Within PBEsol+DMFT, AgBeO₄V (space group #82) is found to have a highest long-lived on-site d-electron moment in the paramagnetic (PM) phase of 0.036 μB and a maximum equal-time d-shell moment of 1.472 μB.
Within rev-vdW-DF2, As₂BaIr₂ (space group #139) is found to have a density of states N(E) averaged over approximately EF ± 0.2 eV of 0.539 states/eV per atom, a modulus of rigidity (Hill average) of 40.40 GPa, a VRH-averaged elastic modulus E of 105.5 GPa, an elastic tensor component C11 of 181.4 GPa, an elastic tensor component C12 of 79.38 GPa and an elastic tensor component C13 of 59.18 GPa.